1. Ag2V2TiS6 in C2/m, (010) surface, 9.9 Å film: r2SCAN electronic DOS in a window of about ±0.2 eV centered on the Fermi energy 0.380 states/eV per atom
2. orthorhombic C1 Ge1 Si2 in Fmm2, no. 42: TM electronic DOS in a window of about ±0.2 eV centered on the Fermi energy 0.062 states/eV per atom
3. orthorhombic C3 Mo1 Ti2(0 0 1) slab in Pnma, no. 62, thickness t = 9.1 Å: HSE06 electronic DOS in a window of about ±0.2 eV centered on the Fermi energy 0.310 states/eV per atom
4. orthorhombic Ni3 Si4 Ti2(1 1 0) slab in Cmce, no. 64, thickness t = 7.0 Å: r2SCAN electronic DOS in a window of about ±0.2 eV centered on the Fermi energy 0.499 states/eV per atom
5. trigonal Ag1 Ga1 Zn1(112̄0) slab in P3m1, no. 156, thickness t = 8.8 Å: PBEsol electronic DOS in a window of about ±0.2 eV centered on the Fermi energy 0.318 states/eV per atom
6. monoclinic Ag2 Au3 In2(1 1 0) slab in C2/m, no. 12, thickness t = 7.6 Å: r2SCAN electronic DOS in a window of about ±0.2 eV centered on the Fermi energy 0.297 states/eV per atom
7. orthorhombic Mo3 Nb2 Ta1(1 0 0) slab in Cmm2, no. 35, thickness t = 9.6 Å: rev-vdW-DF2 electronic DOS in a window of about ±0.2 eV centered on the Fermi energy 1.077 states/eV per atom
8. monoclinic VTe2 in C2/m, sheet, 1 layer: HSE06+D3(BJ) electronic DOS in a window of about ±0.2 eV centered on the Fermi energy 0.332 states/eV per atom, spin polarization near E_F 42.01 %, largest local spin magnetic moment μ_spin 1.924 μB
9. tetragonal ordered Zr₂.₅Ti₀.₅Zn₂(1 1 0) slab in P4/mmm, no. 123, thickness t = 9.2 Å: HSE06 electronic DOS in a window of about ±0.2 eV centered on the Fermi energy 0.570 states/eV per atom
10. tetragonal Ag2 Mg1 Pt5(1 0 0) slab in I4/mmm, no. 139, thickness t = 9.8 Å: WC electronic DOS in a window of about ±0.2 eV centered on the Fermi energy 0.753 states/eV per atom
11. orthorhombic Ba1 Ge2 Ru2(0 1 0) slab in Fddd, no. 70, thickness t = 15.7 Å: GAM electronic DOS in a window of about ±0.2 eV centered on the Fermi energy 0.567 states/eV per atom
12. tetragonal Mo1 N1 Ta1(1 0 1) slab in P4/nmm, no. 129, thickness t = 11.4 Å: optB88-vdW (remark: doubtful) electronic DOS in a window of about ±0.2 eV centered on the Fermi energy 0.533 states/eV per atom
13. tetragonal Mo2 O6 W1(0 0 1) slab in P4₂/mnm, no. 136, thickness t = 8.1 Å: r²SCAN+rVV10 electronic DOS in a window of about ±0.2 eV centered on the Fermi energy 0.347 states/eV per atom
14. rhombohedral Ti3 W4 in R3̄m, no. 166: WC electronic DOS in a window of about ±0.2 eV centered on the Fermi energy 1.137 states/eV per atom
15. Au7Ag2 in P-31m: HSE06 electronic DOS in a window of about ±0.2 eV centered on the Fermi energy 0.221 states/eV per atom
16. rhombohedral Al1 Ga2 Pd4 Sc1(101̄0) slab in R3̄m, no. 166, thickness t = 6.3 Å: rev-vdW-DF2 electronic DOS in a window of about ±0.2 eV centered on the Fermi energy 0.561 states/eV per atom
17. cubic Al1 Fe1 Mn1 Ti1 in F4̄3m, no. 216: GAM (remark: doubtful) electronic DOS in a window of about ±0.2 eV centered on the Fermi energy 0.688 states/eV per atom, Fermi velocity averaged over the Fermi surface 2.918 10⁵ m/s, spin polarization near E_F -7.48 %, largest local spin magnetic moment μ_spin 2.951 μB
18. rhombohedral As2 Hf1 Mg1 in R3m, no. 160: BEEF-vdW electronic DOS in a window of about ±0.2 eV centered on the Fermi energy 0.232 states/eV per atom, Fermi velocity averaged over the Fermi surface 6.085 10⁵ m/s
19. orthorhombic As2 Ni5(0 1 0) slab in Ibam, no. 72, thickness t = 11.2 Å: r²SCAN+rVV10 electronic DOS in a window of about ±0.2 eV centered on the Fermi energy 0.631 states/eV per atom
20. Au3Zn in P-6m2, (11-20) surface, 8.7 Å film: r2SCAN (remark: doubtful) electronic DOS in a window of about ±0.2 eV centered on the Fermi energy 0.231 states/eV per atom
21. orthorhombic Ba1 Ni2 Si1(1 0 0) slab in Pmmn, no. 59, thickness t = 10.0 Å: r2SCAN electronic DOS in a window of about ±0.2 eV centered on the Fermi energy 0.570 states/eV per atom
22. tetragonal Mg1 Nb1 Pt2(1 1 0) slab in P4/mmm, no. 123, thickness t = 10.1 Å: r²SCAN+SOC electronic DOS in a window of about ±0.2 eV centered on the Fermi energy 0.568 states/eV per atom
23. orthorhombic As2 Pd3 in Ibam, no. 72: PBEsol electronic DOS in a window of about ±0.2 eV centered on the Fermi energy 0.384 states/eV per atom, polycrystalline shear modulus in the Voigt-Reuss-Hill approximation 44.93 GPa, aggregate Young's modulus Y (VRH) 122.5 GPa, ν_H 0.363, polycrystalline longitudinal sound velocity 4.670 km s⁻¹, shear sound speed (polycrystalline) 2.165 km s⁻¹
24. cubic Au1 Ge1 La2(1 1 0) slab in Fm3̄m, no. 225, thickness t = 7.9 Å: r2SCAN electronic DOS in a window of about ±0.2 eV centered on the Fermi energy 0.895 states/eV per atom
25. rhombohedral C4 Mo1 Ta1 Zr2 in R3m, no. 160: HISS electronic DOS in a window of about ±0.2 eV centered on the Fermi energy 0.230 states/eV per atom
26. TiAg2Cu3Al4 in Cm: r²SCAN+D3(BJ)-ATM electronic DOS in a window of about ±0.2 eV centered on the Fermi energy 0.482 states/eV per atom
27. Mg1 Zn2 Zr1, (110)-oriented slab, thickness ~12 Å, Ag replacing the outermost Mg atoms: HSE06 electronic DOS in a window of about ±0.2 eV centered on the Fermi energy 0.461 states/eV per atom
28. tetragonal Ca1 Zn5 Zr4(1 0 1) slab in P4/mmm, no. 123, thickness t = 9.9 Å: OFR2 electronic DOS in a window of about ±0.2 eV centered on the Fermi energy 0.894 states/eV per atom
29. monoclinic Cu2 La2 O5(1 0 0) slab in C2/m, no. 12, thickness t = 18.3 Å: PBEsol electronic DOS in a window of about ±0.2 eV centered on the Fermi energy 0.276 states/eV per atom
30. tetragonal Mg2 Pd3 Zn1(1 1 0) slab in P4/mmm, no. 123, thickness t = 8.4 Å: HSE06 (remark: doubtful) electronic DOS in a window of about ±0.2 eV centered on the Fermi energy 0.274 states/eV per atom
31. tetragonal Al1 Ca1 Si1(1 0 0) slab in I4₁md, no. 109, thickness t = 8.4 Å: LDA electronic DOS in a window of about ±0.2 eV centered on the Fermi energy 0.522 states/eV per atom
32. monoclinic Al3 Si2 Y2 in C2/m, no. 12: HSE06 electronic DOS in a window of about ±0.2 eV centered on the Fermi energy 0.241 states/eV per atom